{"compound": "double perovskite La2LiNbO6", "method": "DFT-HSE06", "calculated bandgap energy [eV]": 5.09}
{"compound": "half-Heusler TiIrSb", "space_group": "F-43m", "method": "DFT-r2SCAN", "formation energy from the elements [eV atom⁻¹]": -0.94}
{"compound": "Ba2O4V", "space_group": "I4/mmm", "method": "PBE+U", "max. atomic moment [μB]": 0.78, "Js [T]": 0.00, "energy of the lowest non-ferromagnetic order relative to the ferromagnetic state [meV per magnetic atom]": -49}
{"compound": "LiCu2Sn", "space_group": "P63/mmc", "method": "DFT-r2SCAN", "formation energy from the elements [eV atom⁻¹]": -0.19}
{"compound": "LiAgTe", "space_group": "F-43m", "method": "r²SCAN+rVV10", "net magnetization [μ_B/atom]": 0.00}
{"compound": "Cl2Cs2O4Os", "space_group": "R3m", "method": "DD-r²SCANH with spin-orbit coupling", "DD-r²SCANH Eg(min. direct) − Eg(fundamental) [eV]": 0.06}
{"compound": "hexagonal CoNiP", "method": "DFT-r2SCAN", "volumetric mass density [g/cm³]": 7.81, "ΔE vs. competing phases [meV per atom]": -35, "crystal binding energy relative to isolated atoms [eV atom⁻¹]": 4.76, "DOS at EF [per eV per atom]": 0.28}
{"compound": "AsMgNa", "space_group": "P4/nmm", "method": "r²SCAN+rVV10", "volumetric mass density [g/cm³]": 2.99, "ΔE vs. competing phases [meV per atom]": -96, "crystal binding energy relative to isolated atoms [eV atom⁻¹]": 2.79}
{"compound": "Al3CrO6", "space_group": "R3", "method": "r²SCANh", "calculated bandgap energy [eV]": 5.08}
{"compound": "rock-salt LaO", "method": "r²SCAN+rVV10", "volumetric mass density [g/cm³]": 7.62, "ΔE vs. competing phases [meV per atom]": -15, "crystal binding energy relative to isolated atoms [eV atom⁻¹]": 6.67, "DOS at EF [per eV per atom]": 0.51}
{"compound": "Ge4Pt4Ti3", "space_group": "P-43m", "method": "DFT-r2SCAN", "V/N [Å³/atom]": 18.8}
{"compound": "TiBAsO6", "space_group": "P1", "method": "DFT-HSE06", "calculated bandgap energy [eV]": 5.53}
{"compound": "LaO6SrTcV", "space_group": "Pc", "method": "r²SCAN+U", "formation energy from the elements [eV atom⁻¹]": -2.89}
{"compound": "Se", "space_group": "C2/c", "method": "r²SCAN+D3", "volumetric mass density [g/cm³]": 5.34, "ΔE vs. competing phases [meV per atom]": 175, "measured": "Se (hexagonal-rhombohedral, gray, P3121): density = 4.8 g/cm³"}
{"compound": "RbNaMn2P2", "space_group": "P4/nmm", "method": "DFT-r2SCAN", "volumetric mass density [g/cm³]": 3.55, "ΔE vs. competing phases [meV per atom]": 2, "crystal binding energy relative to isolated atoms [eV atom⁻¹]": 3.19}
{"compound": "Y2Ti2O5Se2", "space_group": "I4/mmm", "method": "DFT-HSE06", "calculated bandgap energy [eV]": 1.28}